Task: estimate the PET-OMat-S (machine-learned potential) result for the U-Ag-Cu compound UAgCu4 in F-43m, cubic (remark: not the ground state).
Answer: formation energy per atom 0.07 eV atom⁻¹